| crystal | space group | case | expt. | method | result |
|---|---|---|---|---|---|
| RhNbSi | Pnma | - | - | r2SCAN+rVV10 | density 8.52 g/cm³; energy above competing phases -152 meV/atom; cohesive energy 6.75 eV/atom; states at Fermi level 0.19 per eV per atom |
| Zn3Dy5 | I4/mcm | - | - | r2SCAN | density 8.33 g/cm³; energy above competing phases 47 meV/atom; states at Fermi level 0.69 per eV per atom |
| GaNiSi | F-43m | - | - | r2SCAN | density 6.26 g/cm³; energy above competing phases 24 meV/atom; cohesive energy 4.40 eV/atom; states at Fermi level 0.30 per eV per atom |
| LiSi2N3 | Cmc21 | - | - | r2SCAN | density 3.01 g/cm³; energy above competing phases -109 meV/atom; cohesive energy 5.53 eV/atom |
| IrMgLi2 | P-43m | - | - | r2SCAN | density 6.58 g/cm³; energy above competing phases 122 meV/atom; cohesive energy 3.15 eV/atom; states at Fermi level 0.32 per eV per atom |
| Be2Zr2Mg | P4/mbm | - | - | r2SCAN | density 4.41 g/cm³; energy above competing phases 59 meV/atom; cohesive energy 4.21 eV/atom; states at Fermi level 0.67 per eV per atom |
| RuNbO4 | C2/m | - | - | r2SCAN | density 6.40 g/cm³; cohesive energy 6.06 eV/atom; states at Fermi level 0.17 per eV per atom |
| Ag3SnTe4 | I-42m | - | - | r2SCAN+rVV10 | density 6.16 g/cm³; energy above competing phases 45 meV/atom; cohesive energy 2.96 eV/atom; states at Fermi level 0.52 per eV per atom |
| PbMg7C8O24 | R-3 | spin-paired calculation | - | r2SCAN+U | density 3.58 g/cm³ |
| Sn2PdCa | Cmcm | - | - | r2SCAN | density 6.86 g/cm³; energy above competing phases -10 meV/atom; cohesive energy 3.86 eV/atom; states at Fermi level 0.31 per eV per atom |
| La3Ca2Ge3 | P63/mcm | - | - | r2SCAN | density 5.05 g/cm³; energy above competing phases 0 meV/atom; states at Fermi level 0.11 per eV per atom |
| Cu2V | Cmme | - | - | r2SCAN | density 8.18 g/cm³; energy above competing phases 10 meV/atom; cohesive energy 4.14 eV/atom; states at Fermi level 0.43 per eV per atom |
| TiSBr | Pmmn | - | - | r2SCAN+rVV10 | density 4.07 g/cm³; energy above competing phases 20 meV/atom; states at Fermi level 0.33 per eV per atom |
| BeY2CaO5 | Pna21 | - | - | r2SCAN | density 5.08 g/cm³; energy above competing phases 27 meV/atom; cohesive energy 6.65 eV/atom |
| Ca2NiTeO6 | P21/c | - | - | r2SCAN | density 5.20 g/cm³; energy above competing phases -12 meV/atom; cohesive energy 4.96 eV/atom |
| W2Ta8Ti | C2/m | - | - | PBEsol | density 16.41 g/cm³; energy above competing phases 20 meV/atom; states at Fermi level 1.14 per eV per atom |
| Sm2C3N6 | C2/m | - | - | r2SCAN+rVV10 | density 4.74 g/cm³; energy above competing phases -272 meV/atom |
| La2Si5 | Cmmm | - | - | r2SCAN+rVV10 | density 4.55 g/cm³; energy above competing phases 217 meV/atom; cohesive energy 5.06 eV/atom; states at Fermi level 0.36 per eV per atom |
| vanadium dioxide(M1) | P21/c | - | density 4.65 g/cm³ (specific gravity) | r2SCAN+U+rVV10 | density 4.68 g/cm³; energy above competing phases 9 meV/atom |
| RbNaSmNbO5 | P4/nmm | - | - | r2SCAN | density 5.29 g/cm³; energy above competing phases -36 meV/atom |
| HfScB4 | Pmmm | - | - | r2SCAN | density 7.42 g/cm³; energy above competing phases -1 meV/atom; cohesive energy 6.86 eV/atom; states at Fermi level 0.19 per eV per atom |
| Co4ThPr | Pmmm | - | - | r2SCAN | density 8.88 g/cm³; energy above competing phases 34 meV/atom; states at Fermi level 0.66 per eV per atom |
| Os6La4O19 | I23 | - | - | r2SCAN | density 8.97 g/cm³; energy above competing phases -27 meV/atom; cohesive energy 6.18 eV/atom; states at Fermi level 0.03 per eV per atom |
| Ir7Ga | Fm-3m | - | - | r2SCAN | density 20.71 g/cm³; energy above competing phases 20 meV/atom; cohesive energy 6.68 eV/atom; states at Fermi level 0.70 per eV per atom |